Computed values

According to DFT-r2SCAN, neutral Va_Zn (next to 4 S) in Mg2Zn3S4Se (Cm) (30-atom cell) (remark: doubtful: the moment doesn't fit the electron count, so bands are partly filled on this k-mesh) has a theoretical widest gap near the Fermi level of 2.800 eV and a theoretical gap between filled and empty levels of 0.000 eV.